formula, space group, system, method, remark, result, experiment
rhombohedral Nd₂(C₃H₂O₆)₃·6H₂O, "R32, rhombohedral", -, r2SCAN and r2SCAN+rVV10, signs depend on the cell's orientation, clamped-ion electro-optic coefficient r11 -0.72 pm/V; clamped-ion electro-optic coefficient r41 0.00 pm/V, -
CoSn-type FeSn, -, at 300 K, r²SCAN, "metallic, and in good metals electrons carry most of the heat; the lattice part leaves out scattering by electrons, so may be too high", "electronic thermal conductivity at 300 K from the Wiedemann–Franz law (PBEsol) 24 W/(m·K); κL,a 6.2 W/(m·K); κL along b 6.2 W/(m·K); κph ∥ c 6.0 W/(m·K)", -
monoclinic AgF₆SbSe₂, "C2/c, monoclinic", -, r²SCAN, -, high-frequency dielectric constant 2.93; lattice contribution to the static dielectric constant 3.65; refraction index 1.71; birefringence δ 0.066; reflectance in the transparent region below the gap 0.069; electronic polarisability 17.1 Å³ per formula unit, -
orthorhombic P₆Sn₂Sr₅, "Pbam, orthorhombic", n-type conduction, HSE06 + SOC, -, Seebeck coefficient at 900 K and a carrier concentration of 1e+18 cm⁻³ -507 μV/K; Seebeck coefficient at 900 K and a carrier concentration of 1e+19 cm⁻³ -325 μV/K; Seebeck coefficient at 900 K and a carrier concentration of 1e+20 cm⁻³ -166 μV/K, -
orthorhombic Mg₆SrZn₆, "Immm, orthorhombic", -, r²SCAN, -, transition temperature Tc calculated with μ* set to 0.10 0.17 K; transition temperature Tc calculated with μ* set to 0.16 0.00 K, -
cubic CrGa₄, "Im-3m, cubic", -, HSE06 + SOC, -, intrinsic carrier density at 300 K 1.3e+20 per cm³; intrinsic carrier density at 600 K 1.6e+20 per cm³; intrinsic carrier density at 900 K 2e+20 per cm³, -
monoclinic AgHgPS₄, "Pc, monoclinic", holes, HSE06 + SOC, -, Seebeck coefficient at 900 K and a carrier concentration of 1e+18 cm⁻³ 687 μV/K; Seebeck coefficient at 900 K and a carrier concentration of 1e+19 cm⁻³ 489 μV/K; Seebeck coefficient at 900 K and a carrier concentration of 1e+20 cm⁻³ 296 μV/K; Seebeck coefficient at 900 K and a carrier concentration of 1e+21 cm⁻³ 129 μV/K, -
La3MnAlS7, P63, -, HSE06, -, high-frequency dielectric constant 6.09; refraction index 2.47; birefringence δ 0.004; reflectance in the transparent region below the gap 0.179; electronic polarisability 41.5 Å³ per formula unit, -
rhombohedral Bi₃Se₄, "R-3m, rhombohedral", -, r2SCAN+rVV10, -, per cent change in a-axis length for a unit-cell volume change of 1 per cent 0.08; percent expansion of the c axis for 1% volume expansion 0.83, -
luzonite-type As₄GaIn₃, "P-43m, cubic", -, r2SCAN+rVV10, -, pressure coefficient of the highest-frequency mode 6.1 cm-1/GPa; mode Grüneisen parameter γ(ω_max) 1.64; min. Grüneisen γ (modes ≥ 50 cm-1) -2.1; K0 63 GPa, -
C15 TaV2, Fd-3m, -, PBEsol + SOC, -, electron-phonon coupling strength 0.67; percentage of the electron-phonon coupling constant λ from the three lowest branches 21 %; superconducting critical temperature Tc 5.1 K; superconducting Tc from anisotropic theory 5.6 K; McMillan Tc 5.6 K; Tc^AD 5.8 K, superconducting temperature 3.6 K (C-15)
monoclinic CoO₆TeZn₂, "C2/c, monoclinic", at 600 K, r2SCAN+U, -, phononic part of the thermal conductivity 5.2 W/(m·K); isotope-pure lattice thermal conductivity (LTC) 5.2 W/(m·K); lattice thermal conductivity of a polycrystal with 100 nm grains 3.4 W/(m·K); phononic thermal diffusivity 1.6 mm²/s; ρc_v 3.33 MJ/(m³ K); heat-capacity-weighted anharmonic phonon linewidth as a percentage of frequency 3.9, -
orthorhombic Bi₃F₅O₂, "Pnma, orthorhombic", -, r²SCAN, has imaginary modes, high-frequency dielectric constant 3.96; refraction index 1.99; birefringence δ 0.066; reflectance in the transparent region below the gap 0.110; electronic polarisability 17.4 Å³ per formula unit; max. polar LO freq. 541 1/cm, -
defect chalcopyrite Ga₂HgSe₄, -, -, r2SCAN+rVV10 and r2SCAN, -, maximum longitudinal piezoelectric stress coefficient 0.31 C/m2; largest longitudinal piezoelectric charge coefficient 5.3 pC/N; highest shear-mode piezoelectric charge coefficient 9.4 pC/N; absolute value of the hydrostatic piezoelectric modulus dh 0.0 pC/N; effective g33 along the optimum direction 47.8 mV m/N; maximum k_t² 1.1 %, -
tetragonal Fe₂SSe, "P4mm, tetragonal", -, r2SCAN+rVV10, -, F_vib including zero-point energy at 50 K 37 meV atom⁻¹; F_vib including zero-point energy at 100 K 33 meV atom⁻¹; F_vib including zero-point energy at 200 K 17 meV atom⁻¹; F_vib including zero-point energy at 298 K -10 meV atom⁻¹; F_vib including zero-point energy at 600 K -135 meV atom⁻¹; F_vib including zero-point energy at 1000 K -359 meV atom⁻¹, -
ThRu4P12, Im-3, electrons, r2SCAN + SOC, "The undoped crystal's own electrons and holes change the coefficient by 10 μV/K or more up to 10¹⁹ per cm³ at 300 K, up to 10²⁰ at 600 K and up to 10²⁰ at 900 K, and the second set's often at heavier doping and lower temperature too. Those values, of which some even have their sign reversed, hang on the gap, and on giving electrons and holes the same relaxation time. r2SCAN usually makes a gap too narrow. HSE06 gives these bands a gap of 0.37 eV", maximum S²σ/τ at 300 K 41 ×10¹⁰ W/(m K² s); maximum S²σ/τ at 600 K 61 ×10¹⁰ W/(m K² s); maximum S²σ/τ at 900 K 73 ×10¹⁰ W/(m K² s), -
CuPS3, P42/mnm, -, r²SCAN, -, "high-frequency edge of the phonon DOS 591 1/cm; ωLO,max at Γ 591 1/cm; centroid of the phonon DOS 255 1/cm; first-moment Debye temperature 490 K; width of the widest forbidden frequency range between phonon bands 56 1/cm; E_ZPE 47.5 meV atom⁻¹", -
monoclinic Bi₂MnNiO₆, "C2/c, monoclinic", at 300 K, r2SCAN+U, -, a-axis κph within one 100 nm crystallite 1.9 W/(m·K); lattice contribution to the thermal conductivity along b within one grain of size 100 nm 2.0 W/(m·K); c-axis lattice thermal conductivity of a single 100 nm grain 1.9 W/(m·K), -
monoclinic Ba₂Nb₆O₂₁Te₂, "C2/m, monoclinic", holes, r2SCAN + SOC, -, Seebeck coefficient at 600 K and a carrier concentration of 1e+18 cm⁻³ 778 μV/K; Seebeck coefficient at 600 K and a carrier concentration of 1e+19 cm⁻³ 579 μV/K; Seebeck coefficient at 600 K and a carrier concentration of 1e+20 cm⁻³ 381 μV/K; Seebeck coefficient at 600 K and a carrier concentration of 1e+21 cm⁻³ 185 μV/K, -
cubic AgS₈Sc₅, "F-43m, cubic", -, r²SCAN, signs depend on the cell's orientation, clamped-ion electro-optic coefficient r41 -1.38 pm/V, -
MgMnAsO6, P-31c, at 300 K, r2SCAN+U, "metallic, and in good metals electrons carry most of the heat; the lattice part leaves out scattering by electrons, so may be too high", a-axis κph within one 100 nm crystallite 7.2 W/(m·K); lattice contribution to the thermal conductivity along b within one grain of size 100 nm 7.2 W/(m·K); c-axis lattice thermal conductivity of a single 100 nm grain 3.3 W/(m·K), -
orthorhombic Ge₃Sc, "Cmcm, orthorhombic", -, r²SCAN, -, one-dimensional r.m.s. amplitude of vibration of scandium atoms at 0 K 0.045 Å; one-dimensional r.m.s. amplitude of vibration of germanium atoms at 0 K 0.043 Å, -
beta′-Mg₉Si₅, -, holes, r2SCAN + SOC, "The undoped crystal's own electrons and holes change the coefficient by 10 μV/K or more up to 10¹⁹ per cm³ at 300 K, up to 10¹⁹ at 600 K and up to 10²⁰ at 900 K, and the second set's often at heavier doping and lower temperature too. Those values, of which some even have their sign reversed, hang on the gap, and on giving electrons and holes the same relaxation time. r2SCAN usually makes a gap too narrow. HSE06 gives these bands a gap of 0.17 eV", Seebeck coefficient at 600 K and a carrier concentration of 1e+18 cm⁻³ -34 μV/K; Seebeck coefficient at 600 K and a carrier concentration of 1e+19 cm⁻³ 30 μV/K; Seebeck coefficient at 600 K and a carrier concentration of 1e+20 cm⁻³ 142 μV/K; Seebeck coefficient at 600 K and a carrier concentration of 1e+21 cm⁻³ 80 μV/K, -
tetragonal GeO₆Ti₂, "P4₂/mnm, tetragonal", n-type conduction, HSE06 + SOC, -, Seebeck coefficient at 600 K and a carrier concentration of 1e+18 cm⁻³ -652 μV/K; Seebeck coefficient at 600 K and a carrier concentration of 1e+19 cm⁻³ -454 μV/K; Seebeck coefficient at 600 K and a carrier concentration of 1e+20 cm⁻³ -260 μV/K; Seebeck coefficient at 600 K and a carrier concentration of 1e+21 cm⁻³ -99 μV/K, -